[PBEsol] IGZO (R3m), vacancy on O's site, ordered structure, O site coordinated by 3 Ga and 1 Zn, neutral charge state (remark: its small supercell probably lowers the symmetry; a lower structure may have been missed; this charge state may not be the stable one): distance from the vacancy site to its 3 nearest Ga neighbors = 1.81 angstrom, d(vacancy–Zn) for the closest Zn = 2.61 angstrom
[r2SCAN] monoclinic gallium sesquioxide, vacancy on O's site, fourfold-coordinated O site, neutral charge state (remark: a lower structure may have been missed; this charge state may not be the stable one): d(vacancy–Ga) for the closest Ga = 1.54 angstrom, separation between the vacant lattice site and the 2nd closest neighboring gallium atom = 1.98 angstrom, distance from the vacancy site to the 3rd–4th closest Ga atoms = 2.17 angstrom